DFT results

When BaGeAs2O8 [C2/m, monoclinic] (-1.6% (001) biaxial strain) is calculated with r2SCAN meta-GGA, the strong-absorption onset (α = 10 μm⁻¹) is 5.408 eV, the reflectance at 589 nm is 8.686 %, the real refractive index (589 nm) is 1.836, the k (589 nm) is 0.000, the real refractive index (193 nm) is 2.231 and the k (193 nm) is 0.407.